Simulation summary

| compound | symmetry | system | functional | remark | result |
|---|---|---|---|---|---|
| rhombohedral Ti₂N | R3̄m, no. 166 | (112̄0) slab, 6.0 Å thick | DFT-PBE | - | E_vac − EF 3.12 eV |
| B1 ZrN | - | neutral H in an interstitial position (Hᵢ), simulation box of 32 atoms | DFT-PBE | - | maximum host-atom displacement 0.135 Å |
| Cu3Sn | P63/mmc | In substituting for Sn, 1 in 6 | r2SCAN+SOC | - | DOS within ~0.4 eV of EF 0.262 states/eV per atom |
| rhombohedral Sc₂GaAlO₆ | R3, no. 146 | neutral Sc vacancy (VSc) (site 2 of 2), simulation box of 40 atoms | PBE+rVV10L | - | total magnetic moment per cell 2.999 μ_B; maximum local spin moment 0.337 μ_B |
| SnGeSb₄Te₈ | - | Sb-site Pb (PbSb) (site 3 of 4) in a sheet, doped with 25% lead | SCAN | doubtful | E_vac − EF 4.87 eV |
| GaAlO₃ | - | Ga-site Zn (ZnGa) in a sheet, 1 out of 7 | r2SCAN+rVV10 | - | total magnetic moment per cell 1 μ_B; maximum local spin moment 0.126 μ_B |
| monoclinic Pt₂GeSi | P2₁/m, no. 11 | - | DFT-PBEsol | - | DOS within ~0.2 eV of EF 0.249 states/eV per atom |
| In5P2As3 | Cm | neutral As-on-P antisite (site 1 of 2), 30-atom cell | SCAN | - | theoretical HOMO-LUMO gap 0.000 eV |
| triclinic SiGe₃N₄O₂ | P1, no. 1 | - | DFT-PBE | - | average nearest-neighbor distance around Si (CN = 4) 1.717 Å |
| NaCl-type SnAs | - | - | DFT-PBE | - | DOS within ~0.4 eV of EF 0.376 states/eV per atom |
| δ-MoN | P6₃mc, no. 186 | neutral O in an interstitial position (Oᵢ), 32-atom supercell, N-rich conditions | RPBE | doubtful: it includes the strain energy of another functional's geometry | defect formation enthalpy ΔHf 4.68 eV |
| rhombohedral BiSbMnFeO₆ | R3, no. 146 | - | MS2 | doubtful: the run may have ended in a false, metastable or unconverged electronic or spin state | magnetization M 0.52 Bohr magnetons per atom |
| 2H-CuGaO₂ | P6₃/mmc, no. 194 | Ga-site Zn (ZnGa), doped with 12.5% zinc | DFT-PBE | - | cell length a 3.036 Å; lattice parameter c 11.53 Å; ⟨dNN⟩ (dopant site, 6-fold coordination) 2.096 Å; relative change in volume per atom 0.657 % |
| rhombohedral InCu₃O₂ | R3̄m, no. 166 | - | MACE-MPA-0 (machine-learned potential) | - | lowest zone-center optical phonon frequency (negative if imaginary) 37.66 1/cm |
| CaSi | - | (100)-oriented film, thickness of about 11 Å, with substitution of the outermost Ca by Ba | DFT (LDA) | - | DOS within ~0.2 eV of EF 0.718 states/eV per atom |
| monoclinic HfTiO₄ | P2/c, no. 13 | (0 0 1) slab, 5.1 Å thick | r2SCAN+D3(BJ)-ATM | doubtful: it includes the strain energy of another functional's geometry | E_surf 1.47 J/m² |
| hexagonal La2O2S | P-3m1 | neutral La vacancy, 30-atom cell, from the pure elements | DFT-PBEsol | - | defect formation enthalpy ΔHf 12.41 eV |
| tetragonal Fe₂AsI | P4mm, no. 99 | 2D sheet, thickness of 2 layers | PBE+D3(BJ) | - | cleavage energy Ecl 0.69 J/m² |
| tetragonal ScNi₂Si₂ | I4/mmm, no. 139 | Ni-site Co (CoNi), doped with 10% cobalt | DFT-PBE | - | cell length a 3.814 Å; lattice parameter c 9.609 Å; ⟨dNN⟩ (dopant site, 4-fold coordination) 2.259 Å; relative change in volume per atom -0.241 % |
| Bi₃SbTe₆ | - | 2D sheet | DFT-HSE06 | - | theoretical band-gap energy 1.29 eV |
| ScNbSi4 | F222 | - | DFT-PBE | doubtful: it includes the strain energy of another functional's geometry | E_form -0.46 eV per atom |
| orthorhombic FeNiB₂ | Amm2, no. 38 | (0 1 0) slab, 4.3 Å thick | DFT-PBEsol | - | DOS within ~0.2 eV of EF 0.753 states/eV per atom; near-EF spin polarization -24.89 %; maximum local spin moment 1.766 μ_B |
| C40 TaSi₂ | - | (0001) slab, 11.0 Å thick | DFT-PBE | - | mean distance to the closest neighbouring atom 2.598 Å; extent of the slab's atomic coordinates along the surface normal 9.009 Å; minimum distance between any two atoms 2.541 Å |
| tetragonal Ti₂HfCN₂ | I4/mmm, no. 139 | neutral H in an interstitial position (Hᵢ), simulation box of 30 atoms | DFT-PBE | - | DOS within ~0.4 eV of EF 0.357 states/eV per atom |